Computed values

| Compound | System | Theory | Remark | Hf 4f7/2 BE (vs. E_vac of the adsorbate-free surface, one-point calibration to experiment) [eV] |
|---|---|---|---|---|
| amorphous HfO₂ with a surface OH density of 6.7 nm⁻² | surface Hf atom (bonded to 6 O and H; 3.8 Å below the adsorbate-free surface's top heavy atom; one of 2 alike) beside intact adsorbed BH3, adsorption density 0.84 nm⁻² | HSE06 ΔSCF on r2SCAN+rVV10 geometries | its lab check passed, but had no case like this; one small patch, and a learned potential made the glass; its calibration, in a metal, may not carry over; less sure for a transition metal in a compound | 20.50 |